Calculated properties

According to r²SCAN, Sc2ZrS [R3m] has an ε_2^inter(3 eV) of 10 and an ε_2^inter(5 eV) of 6.6.

According to r²SCAN+rVV10, In₂GaTe₄ [I4̄2m] has an ε_2^inter(3 eV) of 13 and an ε_2^inter(5 eV) of 11.

According to r²SCAN, YMnRuSi2 [I-4m2] has an ε_2^inter(0.5 eV) of 17, an ε_2^inter(0.75 eV) of 20, an ε_2^inter(1 eV) of 21, an ε_2^inter(1.25 eV) of 30, an ε_2^inter(1.5 eV) of 24 and an ε_2^inter(2 eV) of 21.

At the r²SCAN level, AgAuZn₂ [Fm3̄m] shows an ε_2^inter(3 eV) of 11 and an ε_2^inter(5 eV) of 3.3.

At the r²SCAN level, CaLaPdAu [Amm2] shows an ε_2^inter(3 eV) of 8.8 and an ε_2^inter(5 eV) of 6.4.

According to r²SCAN, NaPd₃Si₂ [Imm2] has an ε_2^inter(0.5 eV) of 37, an ε_2^inter(0.75 eV) of 23, an ε_2^inter(1 eV) of 30, an ε_2^inter(1.25 eV) of 26, an ε_2^inter(1.5 eV) of 21 and an ε_2^inter(2 eV) of 16.

At the r²SCAN level, SrCrIn5 [P4/mmm] shows an ε_2^inter(3 eV) of 9.0 and an ε_2^inter(5 eV) of 4.7.

At the r²SCAN level, Ca2AgZn16 [R3m] shows an ε_2^inter(0.5 eV) of 156, an ε_2^inter(0.75 eV) of 75, an ε_2^inter(1 eV) of 44, an ε_2^inter(1.25 eV) of 30, an ε_2^inter(1.5 eV) of 27 and an ε_2^inter(2 eV) of 24.

At the r²SCAN level, CaLa3Al8 [P3m1] shows an ε_2^inter(3 eV) of 14 and an ε_2^inter(5 eV) of 7.0.

According to r²SCAN, Au5ZnGa [Cmcm] has an ε_2^inter(0.5 eV) of 61, an ε_2^inter(0.75 eV) of 53, an ε_2^inter(1 eV) of 42, an ε_2^inter(1.25 eV) of 30, an ε_2^inter(1.5 eV) of 23 and an ε_2^inter(2 eV) of 15.

At the r²SCAN level, Sr₅ZnIn₄ [P4/mmm] shows an ε_2^inter(3 eV) of 5.4 and an ε_2^inter(5 eV) of 4.3.

At the r²SCAN level, Sc₂PdAu [Fm3̄m] shows an ε_2^inter(0.5 eV) of 19, an ε_2^inter(0.75 eV) of 9.1, an ε_2^inter(1 eV) of 6.0, an ε_2^inter(1.25 eV) of 5.1, an ε_2^inter(1.5 eV) of 5.5 and an ε_2^inter(2 eV) of 4.4.